compound & symmetry & method & calculated absorption onset relative to the band gap [eV] & photon energy at which the direct absorption coefficient reaches 10 μm⁻¹ [eV] & direct absorption coefficient at 589 nm [per μm] & ideal solar cell efficiency for a 0.5 μm thick absorber with direct absorption only [%] \\
\hline
PaHTe$_2$ & No. 160 & r2SCAN+rVV10 shifted to the HSE06 gap & 0.35 & 2.06 & 17 & 19.9 \\